Task: estimate the PBEsol on r²SCAN+rVV10 geometries result for a free-standing (110) film of 10 cation layers cut from zinc blende (F-43m) AlN (indexed on a 4.4 × 4.4 × 4.4 Å cell, 2×2 cell, with 3 H2O taken up on each face per 54 Å² cell) (remark: not checked against measurements).
Answer: total energy minus the energies of bulk wurtzite (B4, P63mc) and isolated H₂O at 0 K -23.8 meV per cation and energy of the crystal that it was cut from relative to the bulk wurtzite (P63mc) phase 44.7 meV per cation

Task: estimate the PBEsol on r²SCAN+rVV10 geometries result for an isolated GaN(11-20) slab of 10 cation planes built from the P6_3mc wurtzite phase (with 3 H2O taken up on each face per 29 Å² cell) (remark: not checked against measurements).
Answer: total energy minus the energies of bulk wurtzite (B4, P63mc) and isolated H₂O at 0 K -194.1 meV per cation

Q: What does LDA on r²SCAN+rVV10 geometries give for an isolated ZnO(11-20) slab of 10 cation planes built from the P6_3mc wurtzite phase (with 1 H2O taken up on each face per 29 Å² cell) (remark: not checked against measurements)?
A: The total energy minus the energies of bulk wurtzite (B4, P63mc) and isolated H₂O at 0 K is 55.4 meV per cation.